1. low-density a-InGaZnO$_{4}$ model with ρ = 5.53 g·cm⁻³, In atom (bonded to 5 O at 2.03 to 2.22 Å), melt-quench model no. 1, without defects: HSE06 on r²SCAN geometries (remark: such values missed their lab check, which had only other elements; a learned potential made the glass) ¹¹⁵In quadrupolar coupling constant C_Q 238 MHz